Calculated properties

orthorhombic Ti2GeO5 (No. 29) was studied in r²SCAN+U, where its average volume per atom equals 11.8 Å^3/atom. Within r²SCAN+DMFT at 600 K with a fixed double counting, paramagnetic, orthorhombic Fe2Mo2GeSi (No. 26) (double counting: fixed, bands: r2scan, kelvin: 600) is found to have a band gap of the paramagnetic state from DMFT of 0.0 eV, a largest PM-state long-lived site magnetic moment along one axis calculated with DMFT of 1.00 μ_B and a maximum root-mean-square z component of the instantaneous local moment in DMFT of 1.97 μ_B.